{"formula": "amorphous InGaZnO4 (cooled at 270 K/ps)", "case": "In atom (neighbours O at 2.14, 2.14, 2.16, 2.18 and 2.24 Å; nearest metal Zn at 3.08 Å; 2.29 Å from the defect) at an O vacancy (charge +1; the missing O was bonded to 2 In, 1 Ga and 1 Zn; nearest metals Ga at 1.9 Å, Zn at 2.0 Å, In at 2.2 Å, In at 2.3 Å and Ga at 3.7 Å)", "xc": "HSE06 on r2SCAN geometries", "remark": "a learned potential made the glass; it may ionize in a larger cell; this form is never the stable one in HSE06", "net s spin on the atom (in its PAW sphere) [electrons]": 0.034, "net p spin on the atom (in its PAW sphere) [electrons]": 0.009, "net d spin on the atom (in its PAW sphere) [electrons]": 0.003}
{"formula": "amorphous InGaZnO_x (In/Ga/Zn molar ratio 3/1/1)", "case": "O atom (neighbours In at 2.05 Å (which has 5 O), In at 2.11 Å (4 O), In at 2.13 Å (5 O); 3.69 Å from the defect) at an O vacancy holding one H (charge 0; as H on metal; the missing O was bonded to 3 In; nearest metals In at 1.9 Å, In at 2.1 Å, In at 2.5 Å, Zn at 2.6 Å and In at 3.6 Å)", "xc": "HSE06 on r2SCAN geometries", "remark": "a learned potential made the glass; this form is never the stable one in HSE06", "net s spin on the atom (in its PAW sphere) [electrons]": 0.003, "net p spin on the atom (in its PAW sphere) [electrons]": 0.045}